Sc2NiAg (P4/mmm) | DFT (PBEsol) | density of states within about 0.2 eV of the Fermi energy: 0.774 states/eV per atom | average Fermi velocity: 4.401 10⁵ m/s
Ca2AgCd (Fm-3m), on the lattice of Ca2AgIn | r²SCAN+SOC | density of states within about 0.2 eV of the Fermi energy: 0.736 states/eV per atom | average Fermi velocity: 6.100 10⁵ m/s